DFT results

Task: estimate the r2SCAN+rVV10 result for the reaction O-H* + O-SiCl3* → (O)2SiCl2* + HCl (later ligand exchange; following O-H* + SiCl4 → O-SiCl3* + HCl; the grafted Si is bonded to one O of the surface) on α-cristobalite SiO2(101) with 4.9 Q3 silanols (single Si-OH) per nm² (surface cell area 1.63 nm²).
Answer: zero-point correction to the activation barrier -0.07 eV and zero-point energy correction to the reaction energy to the separated products -0.11 eV

Q: What does r2SCAN+rVV10 give for the reaction O-H* + Si(NMe2)4 → O-Si(NMe2)3* + HNMe2 (first ligand exchange) on hydroxylated α-Al2O3(0001), with 15.3 bridging OH per nm² (1.37 nm² cell)?
A: The zero-point correction to the barrier height measured from the adsorbed reactants is 0.02 eV, the zero-point vibrational energy (ZPVE) correction to the transition state energy with respect to the isolated reactants is 0.01 eV, the ΔZPE of adsorption prior to reaction is 0.00 eV and the ZPE contribution to ΔE_rxn (separated products relative to separated reactants) is -0.05 eV.

Q: What does r2SCAN+rVV10 give for the etch step (*Si)2(*SiCl)CCl → the surface without it + CCl2(g) (CCl2 leaving, with its neighbour's Cl; C in place of the reacting Si atom) on Cl-terminated Si(100)-(2×1) (one Cl per dimer atom) (1.18 nm² supercell) (remark: the saddle covers only part of the step)?
A: The zero-point correction to the activation barrier is -0.09 eV.

Task: estimate the r2SCAN+rVV10 result for the etch step (*Ge)(*GeH)2GeH + N2O(g) → (*GeH)2GeH-O-*Ge + N2(g) (N2O inserting O into the Ge-Ge back bond) on Ge(110) with a monolayer of H (one on each outermost Ge atom) (1.36 nm² supercell).
Answer: ΔZPE‡ (relative to the adsorbed state) -0.09 eV, zero-point correction to the barrier measured from the separated reactants -0.08 eV, zero-point vibrational energy (ZPVE) correction to the pre-reaction adsorption energy 0.01 eV and ΔE_ZPE (separated reactants → separated products) -0.06 eV